HfMo3N2 (P4mm) was studied in DFT-r2SCAN, where its bulk elastic modulus equals 288 GPa.

Within GFN1-xTB (tight binding), B₈P₆SbAs (Amm2, orthorhombic) (under uniaxial strain of -2.4% in the [001] direction) is found to have a hole effective mass (harmonic mean over directions) of 0.224 m0, an E_strained − E_unstrained of 5.445 meV per atom and a σ_uniaxial (tensile > 0) of -5.697 GPa.

Within DFT-r2SCAN, cubic BaTiO₃ ((001)-plane biaxial strain: -2.4%, cell clamped out of plane) is found to have an effective mass of electrons of 0.61 m0. Experimentally, unstrained BaTiO3 (P4mm) has an electron mass of 6.5 m_e.

Within DFT-r2SCAN, ordered BaSi₀.₂₅Ge₀.₇₅ (Cm, monoclinic) (under uniaxial strain of -1.6% in the [010] direction) is found to have a V/N of 32.4 Å3/atom.